Computed values

r2SCAN+D3(BJ) gives neutral V_N (site 4 of 6) in hafnium zirconium nitride Hf₅ZrN₆ in Cm (36-atom simulation cell) a density of states within about 0.4 eV of the Fermi level of 0.252 states/eV per atom. r²SCAN predicts that MgLa₂ intermetallic in Fmmm has a density of states within about 0.4 eV of the Fermi level of 1.155 states/eV per atom. HSE12 gives the titanium niobium carbide TiNb₅C₃ in R3 a density of states within about 0.4 eV of the Fermi level of 0.363 states/eV per atom. HISS gives CaAgPb₂ intermetallic in P4/nmm a density of states within about 0.4 eV of the Fermi level of 0.377 states/eV per atom. BEEF-vdW predicts that N_C (next to 2 Tc and 4 U) in uranium technetium carbide UTcC₂ in Pnma (with 12.5% nitrogen) has a density of states within about 0.4 eV of the Fermi level of 1.357 states/eV per atom. rev-vdW-DF2 gives NpCo₂ intermetallic in Fd3̄m (remark: doubtful: the run may have ended in a false, metastable or unconverged electronic or spin state) a density of states within about 0.4 eV of the Fermi level of 2.328 states/eV per atom and a largest spin moment on one atom of 0.000 μB. When it is measured, the ordered moment is 0.5 μB (Laves phase, polycrystal, for Np, 5 K, field-induced ferromagnetic state above 25 kOe, neutron diffraction). r2SCAN+SOC gives Si_As (4-fold site) in calcium silver copper arsenide Ca₂AgCu₄As₃ in C222 (1/9 substitution) a density of states within about 0.4 eV of the Fermi level of 0.291 states/eV per atom. vdW-DF3-opt2 predicts that BaPtSn₃ intermetallic in I4mm has a density of states within about 0.4 eV of the Fermi level of 0.347 states/eV per atom.